Calculated properties

When the reaction O-H* + MoO2Cl2 → O-MoO2Cl* + HCl at a full inhibitor layer of 3-hexyne (bound by hexyne + H* → C6H11*; 2.7 per nm²) on OH-terminated a-WO3 (4.1 OH/nm²) as a model for tungsten native oxide (1.46 nm² surface unit cell) is calculated with optB88-vdW//r²SCAN+rVV10 (remark: not checked against measurements; one patch of a glass that a learned potential made), the reaction energy before product desorption, relative to the separated reactants is 0.51 eV and the ΔE_rxn (separated reactants → separated products) is 0.87 eV.
We ran transition-state theory on optB88-vdW//r²SCAN+rVV10 on the reaction [C2H3O2]* + HfCp2Me2 → Me* + [C2H3O2]Hf(C5H5)2Me* (HfCp2Me2 = bis(cyclopentadienyl)dimethylhafnium) at a full inhibitor layer of acetic acid (bound by AcOH → C2H3O2* + ½ H2; 7.6 per nm²) on clean Ru(0001) surface (A = 1.57 nm², P = 10 Pa) (remark: not checked against measurements; from a constrained structure, not a true saddle; with estimated vibrations) and found that its Arrhenius parameter E_a for the rate constant from the adsorbed state at 250 °C is 4.70 eV, its log k (base 10, k in s⁻¹) for the surface reaction from the adsorbed state at 250 °C is -34.8 and its decadic logarithm of the reaction probability per incident molecule at 250 °C is -47.6.
When the reaction Ru(EtCp)(dmpd) → Ru(dmpd)* + EtCp* (Ru(EtCp)(dmpd) = (2,4-dimethylpentadienyl)(ethylcyclopentadienyl)ruthenium) at a full inhibitor layer of butanethiol (bound by BuSH → C4H9S* + ½ H2; 6.1 per nm²), less one molecule per cell, on clean Cu(111) surface (1.48 nm² surface unit cell) is calculated with rev-vdW-DF2//r²SCAN+rVV10 (remark: not checked against measurements; a surface atom is drawn up, over an unknown barrier; from a constrained structure, not a true saddle; its electronic state is in doubt), the E_TS − E(separated reactants) is 3.82 eV, the E_a from the adsorbed state is 4.36 eV and the shift of the transition-state energy by the inhibitor, inhibited less uninhibited surface, each at its best site is 3.32 eV.
When the reaction O-H* + MoCl5 → O-MoCl4* + HCl on wurtzite-phase ZnO(0001) hydroxylated to a coverage of 5.6 bridge-bonded OH per nm² (1.08 nm² surface unit cell) is calculated with r²SCAN+rVV10 (remark: not checked against measurements; the polar slab has an unscreened field), the reaction energy before product desorption, relative to the separated reactants is -3.19 eV, the ΔE_rxn (separated reactants → separated products) is -2.87 eV and the product desorption energy is 0.32 eV.
When the reaction [C6H6N]* + Ru(cymene)(chd) → [C6H6N]Ru(cymene)* + chd (Ru(cymene)(chd) = (1,3-cyclohexadiene)(p-cymene)ruthenium) at a full inhibitor layer of aniline (bound by aniline → C6H6N* + ½ H2; 4.5 per nm²), less one molecule per cell, on clean TiN(100) (1.78 nm² surface unit cell) is calculated with rev-vdW-DF2//r²SCAN+rVV10 (remark: not checked against measurements; a spectator ligand has slipped on or left its metal; an unconfirmed saddle; its electronic state is in doubt), the E_a from the adsorbed state is 2.80 eV.
When the reaction [C6H5N]H* + HfCl4 → [C6H5N]HfCl3* + HCl at a full inhibitor layer of aniline (bound by aniline → C6H6N* + H*; 1.7 per nm²), less one molecule per cell, on bare amorphous HfO2 surface (1.19 nm² surface unit cell) is calculated with optB88-vdW//r²SCAN+rVV10 (remark: not checked against measurements; from a constrained structure, not a true saddle; one patch of a glass that a learned potential made; the reference layer relaxed to a lower form; the true top may be higher), the E_TS − E(separated reactants) is -1.01 eV and the E_a from the adsorbed state is 1.80 eV.
When the reaction O-[C10H23Si]* + Hf(NMe2)4 → O-Hf(NMe2)3* + [C10H23Si]NMe2 (Hf(NMe2)4 = tetrakis(dimethylamido)hafnium) at a full inhibitor layer of (dimethylamino)dimethyl(octyl)silane (bound by SiMe2(nOct)(NMe2) + H* → SiC10H23* + C2H7N; 2.8 per nm²), less one molecule per cell, on a-SiO2 (4.1 OH/nm²) (A = 1.45 nm², P = 10 Pa) is calculated with transition-state theory on r²SCAN+rVV10 (remark: not checked against measurements; a higher saddle may lie on the way; an unconfirmed saddle; one patch of a glass that a learned potential made; other bonds change too; the reference layer relaxed to a lower form; the separated products may be too high; the slab has a lower form; with estimated vibrations), the log10(r_net / s⁻¹) per site at 150 °C, competing reactions neglected is -26.0, the log10(r_net / s⁻¹) per site at 250 °C, competing reactions neglected is -22.2 and the log10(r_net / s⁻¹) per site at 350 °C, competing reactions neglected is -19.7.
We ran transition-state theory on optB88-vdW//r²SCAN+rVV10 on dicobalt hexacarbonyl tert-butylacetylene adsorbed on clean Co(0001) surface (A = 1.47 nm², P = 10 Pa) (remark: not checked against measurements) and found that its log10 θ_mol,eq (fractional, non-reactive) at 250 °C is 0.0.
When tricarbonyl(trimethylenemethane)ruthenium adsorbed on a full inhibitor layer of (dimethylamino)trimethylsilane (bound by SiMe3(NMe2) → SiC3H9* + C2H6N*; 1.2 per nm²) on (110)-oriented W with a (2×1) superstructure of O in threefold hollows (one O per two surface W atoms) (1.70 nm² surface unit cell) is calculated with r²SCAN+rVV10 (remark: not checked against measurements; the inhibitors move aside, over an unknown barrier), the adsorption energy of the intact molecule, negative when bound is -0.89 eV.
We ran optB88-vdW//r²SCAN+rVV10 on the reaction Mo(NtBu)2(NMe2)* + H2 → MoH(NtBu)(NHtBu)(NMe2)* on amorphous MoO3 with 4.1 OH per nm² (a model of molybdenum's native oxide), carrying the product of O-H* + Mo(NtBu)2(NMe2)2 → O-Mo(NtBu)2(NMe2)* + HNMe2 (1.46 nm² surface unit cell) (remark: not checked against measurements; one patch of a glass that a learned potential made) and found that its reaction energy before product desorption, relative to the separated reactants is -0.35 eV.
When the reaction Cl* + RuO4 → RuO4Cl* (bound by one of its O in the place of that Cl) on Cl- and NH-capped β-Si3N4(0001) (6.0 and 6.0 sites/nm², respectively) (A = 1.50 nm², P = 10 Pa) is calculated with transition-state theory on HSE06-D3(BJ)//r²SCAN+rVV10 (remark: r2SCAN+rVV10 missed its lab check on sticking probabilities; a lower path may exist; its electronic state is in doubt; the product can fall back, so it assumes a further step that takes 1 s), the log10(r_net / s⁻¹) per site at 150 °C, competing reactions neglected is -19.9, the log10(r_net / s⁻¹) per site at 250 °C, competing reactions neglected is -16.1, the log10(r_net / s⁻¹) per site at 350 °C, competing reactions neglected is -14.5 and the log10(r_net / s⁻¹) per site at 450 °C, competing reactions neglected is -14.1.
When the reaction Ge-H* + MoO2Cl2 → Ge-MoO2Cl* + HCl on Si0.5Ge0.5(100)-(2×1), with one H on each dimer atom (1.22 nm² cell) is calculated with r²SCAN+rVV10 (remark: not checked against measurements; one random arrangement of the alloy), the reaction energy before product desorption, relative to the separated reactants is 0.13 eV, the ΔE_rxn (separated reactants → separated products) is 0.45 eV and the product desorption energy is 0.33 eV.